{"formula": "pristine TiN (100) facet", "case": "surface Ti atom (bonded to 5 N, and to Al of the adsorbate; 0.1 Å below the adsorbate-free surface's top heavy atom) beside the adsorbed product of the step AlCl3 → AlCl2* + Cl*, adsorbate coverage of 0.86 per nm²", "xc": "RPBE ΔSCF on r²SCAN+rVV10 geometries", "remark": "its lab check passed, but had no case like this; the product may have lower forms", "core-level Ti 2p3/2 binding-energy shift (relative to the substrate's own line) [eV]": -0.11}